At the optB88-vdW//rev-vdW-DF2 level, the reaction Ru(CH2CHCH2)2(cod)* → Ru(CH2CHCH2)(CH2CHCH)(cod)* + H* on Ru(0001) precovered with 7.5 NH per nm² (1.59 nm² cell, cod: 1,5-cyclooctadiene) (remark: the same calculation in rev-vdW-DF2 missed its lab check on clean surfaces' barriers; the layer has a lower arrangement that the search missed; it binds differently on the clean surface) shows an energy of the transition state less that on the clean surface, both relative to the gas of 0.59 eV.
At the PBEsol level, a periodic (001) heterostructure of alternating SrTiO3 and SrZrO3 perovskite layers (3+1 cation planes per period, relaxed, P1c1, axes of the pseudocubic cell with a ≤ b) (remark: not checked against measurements) shows a lattice constant a of 3.949 Å, a lattice constant b of 3.949 Å, a lattice constant c of 3.940 Å, a volume per formula unit of 61.43 Å³, a mean bond angle at the anions that join octahedra of 166.0 degrees and a largest deviation of a cell angle from 90° of 0.1 degrees.
According to RPBE ΔSCF on r2SCAN+rVV10 geometries, a C atom (in C9H9O3Ru; bonded to 2 H and C, and to Pt of the surface) of the adsorbed product of the step Ru(dmbd)(CO)3 → C9H9O3Ru* + H* (Ru(dmbd)(CO)3 dissociates at a C-H bond of one of the diene's methyls; dmbd = 2,3-dimethylbutadiene) on Pt(111), with a quarter layer of O in fcc hollows (2×2) (coverage 0.94 per nm²) (remark: not checked against measurements; the program warned about the relaxation's electronic state; the product may have lower forms) has a core-level C 1s binding-energy shift (relative to C bonded to 2 H, C and Ru in gaseous Ru(dmbd)(CO)3, after adding the adsorbate-free surface's work function) of -0.91 eV.
According to HSE06, Ag on the Zr site in HfZrO4 (space group Cmmm) has a zero phonon line (electron capture at charge -2) of 2.77 eV, a relaxation energy (electron capture at charge -2) of 0.94 eV, a mean phonon energy (electron capture at charge -2) of 74 meV, a lower bound on the Huang Rhys factor (electron capture at charge -2) of 12.8, a classical barrier to nonradiative capture (electron capture at charge -2) of 0.88 eV and an emission peak if radiative (electron capture at charge -2) of 1.83 eV.
At the HSE06-D3(BJ) on r2SCAN+rVV10 geometries level, one S guest atom on free-standing monolayer 1H-WSe2 with a top-and-bottom pair of V_Se (closest possible) (where the atom lands) shows a calculated gap between the filled and empty levels at Γ (in a periodic sheet of 79 atoms) of 1.75 eV.
At the ωB97M-V/SMD//B3LYP-D4 level, HF2⁻ attack on a MoO2(OH)-OMoO2OH cluster representing MoO3 with Mo–O bond rupture in aqueous medium (plus 6 explicit H2O, etchant conc. 1 M, route beginning with attachment of the incoming group to the metal) (remark: this method missed its lab check; includes the metal's uptake of water; the metal may hold too few waters; forms with a further bridge, which can be much lower, were left out) shows an electronic energy of the reactant complex relative to the separated reactants of -75.9 kJ/mol, an electronic energy of the first transition state relative to the separated reactants (Mo-F forms) of -67.6 kJ/mol, an electronic energy of the first intermediate relative to the separated reactants (with the bond whole and a new group other than water on the metal) of -111.9 kJ/mol, an electronic energy of the second transition state relative to the separated reactants (Mo-F forms and H transfer) of -86.0 kJ/mol, an electronic energy of the second intermediate relative to the separated reactants (with the bond whole and a new group other than water on the metal) of -133.1 kJ/mol and an electronic energy of the third transition state relative to the separated reactants (Mo-O breaks) of -90.7 kJ/mol.
According to r2SCAN, Al2O3/GaN(0001) with O_N near the interface (4.1 Å into the GaN from its (0001) gallium-face interface with Al2O3 (interface 1)) (remark: one site in one model; shallow levels aren't counted) has a stable charge across the gap of GaN of 1 e.
According to binary-encounter-Bethe (BEB) theory on G0W0 levels//ωB97X-D3(BJ), gaseous RuOF2 (name: difluorooxoruthenium) (remark: not checked against measurements) has an electron-impact ionization rate coefficient (Maxwellian electrons, kT = 2 eV) of 1e-16 m³/s, an electron-impact ionization rate coefficient (Maxwellian electrons, kT = 3 eV) of 1e-15 m³/s, an electron-impact ionization rate coefficient (Maxwellian electrons, kT = 5 eV) of 7.7e-15 m³/s and an electron-impact ionization rate coefficient (Maxwellian electrons, kT = 10 eV) of 4.7e-14 m³/s.
At the harmonic transition-state theory on optB88-vdW//rev-vdW-DF2 level, MoO2Br2(ads) → MoO2Br(ads) + Br(ads) on Si-terminated Mo3Si(110), CH3-precovered at 7.4 nm⁻² (in-plane cell area 1.35 nm²) (remark: the same calculation in rev-vdW-DF2 missed its lab check on clean surfaces' barriers; the layer has a lower arrangement that the search missed; the surface itself rearranges; the layer rearranges into a higher form than its reference, and a lower one may exist; may be too fast, as any rise to the separated fragments isn't counted) shows a log10 of the reaction probability per collision from the gas (300 °C, if the layer doesn't block it) of -9.4.
According to optB88-vdW on rev-vdW-DF2 geometries, an ordered monolayer of the thiol C12H26S (R-SH → RS* + ½ H2, R = dodecyl) on bare Nb(110) (remark: this kind of calculation missed its lab check) has a packing density with the lowest energy per molecule (out of 3.72, 4.34 and 5.21) of 4.34 molecules/nm².
According to LAK on r2SCAN geometries, a Zn atom (bonded to 4 O; 2.33 Å from the defect) at interstitial H (charge +1; as a hydroxyl; nearest metals Ga at 2.3 Å, Zn at 2.3 Å, Zn at 2.7 Å, Ga at 2.8 Å and In at 3.0 Å) in low-density amorphous structure of InGaZnO4 at 5.53 grams per cubic centimetre (remark: such values missed their lab check; a learned potential made the glass) has a quadrupole coupling C_Q of ⁶⁷Zn of 16.4 MHz.
At the LC-ωPBE-D3(BJ)/SMD//B3LYP-D4 level, the aqueous cleavage of the Si-N bond of Si(OH)3-N(SiH3)2 (a cluster model of silicon nitride) by H2O2 with its O-O bond intact (3 additional explicit water molecules, 1 M etchant, associative mechanism) (remark: this method missed its lab check; the change with temperature is unreliable; ωB97M-V's Si-N barriers are far below those from measured etch rates) shows a log10 of the Eyring rate per bond in s⁻¹ (80 °C, 1 mol/L of etchant) of -4.1.
At the rev-vdW-DF2 level, a single bismuth adatom on the clean (001) face of tetragonal W2N isostructural with β-Mo2N (remark: the surface is metastable, as it has a lower form) shows a distance to the nearest N atom (at the easiest hop's saddle) of 2.74 Å, a height above the clean surface's outermost atom (at the easiest hop's saddle) of 2.17 Å, a Bader charge (at the easiest hop's saddle) of -0.08 e and a magnitude of its Hirshfeld spin moment (at the easiest hop's saddle) of 0.00 μB.
According to r2SCAN ΔSCF on r2SCAN+rVV10 geometries, an O atom (in C2H6GaO; bonded to H and Ga; accepting an H bond from O) of the adsorbed product of the step O-GaEt2* + H2O → O-GaEt(OH)* + C2H6 (earlier: GaEt3 binds at O-H and loses Et as C2H6) on hydroxylated bixbyite In2O3(111) surface with 3.4 bridging OH groups per nm² (adsorbate coverage of 0.56 per nm²) (remark: not checked against measurements; the product may have lower forms) has a core-level O 1s binding-energy shift (relative to O bonded to 2 H in gaseous H2O) of -3.87 eV, an initial-state part of the O 1s shift (relative to O bonded to 2 H in gaseous H2O) of -1.00 eV and a final-state (screening) part of the O 1s shift (relative to O bonded to 2 H in gaseous H2O) of -2.87 eV.
At the optB86b-vdW on r2SCAN geometries level, Bi diffusion by exchange with a vacancy in Cu (space group Fm-3m) (occupying the Cu lattice site, associated with a missing Cu atom) (remark: the same calculation in r2SCAN missed its lab check on differences between solutes) shows an activation energy of diffusion with equilibrium vacancies of 1.39 eV and an activation energy of diffusion at a fixed vacancy concentration of 0.25 eV.
According to r2SCAN, Ge on the Hf site in hafnon (HfSiO4) (μ_tot(q = +1) = 1 μB, μ_tot(q = 0) = 0 μB) (remark: one charge would lose its carrier to a band; from an extrapolated curve; such values missed their lab check) has a relaxation energy (charge +1, from the geometry of charge 0) of 0.58 eV and a Huang Rhys factor (charge +1, from the geometry of charge 0) of 14.